DFT results

| Crystal | Symmetry | Theory | Result |
|---|---|---|---|
| La₃YIr₂ | C2/m, monoclinic | r²SCAN | mean Bader effective charge QB of La 1.08 e; mean Bader effective charge QB of Y 1.53 e; mean Bader effective charge QB of Ir -2.38 e |
| LuPo | Fm3̄m, cubic | r2SCAN+rVV10 | mean Bader effective charge QB of Lu 1.51 e; mean Bader effective charge QB of Po -1.51 e |
| La2MgPt4Si3 | P-4m2 | r²SCAN | mean Bader effective charge QB of La 1.63 e; mean Bader effective charge QB of Mg 1.56 e; mean Bader effective charge QB of Pt -1.62 e; mean Bader effective charge QB of Si 0.56 e |
| BaAu₅In | R3̄m, rhombohedral | r²SCAN | mean Bader effective charge QB of Ba 1.37 e; mean Bader effective charge QB of Au -0.40 e; mean Bader effective charge QB of In 0.61 e |
| BiVO3F | P21/c | r2SCAN+U | mean Bader effective charge QB of Bi 2.05 e; mean Bader effective charge QB of V 2.18 e; mean Bader effective charge QB of O -1.15 e; mean Bader effective charge QB of F -0.79 e |
| C₈H₁₀CdK₂N₂ | C2/c, monoclinic | r2SCAN+rVV10 | mean Bader effective charge QB of K 0.85 e; mean Bader effective charge QB of Cd 0.99 e; mean Bader effective charge QB of C -0.42 e; mean Bader effective charge QB of N -1.17 e; mean Bader effective charge QB of H 0.30 e |
| La2PdSi2 | C2/m | r²SCAN | mean Bader effective charge QB of La 1.47 e; mean Bader effective charge QB of Pd -1.06 e; mean Bader effective charge QB of Si -0.94 e |
| LaPaS3 | Pnma | r²SCAN | mean Bader effective charge QB of La 1.81 e; mean Bader effective charge QB of Pa 2.02 e; mean Bader effective charge QB of S -1.28 e |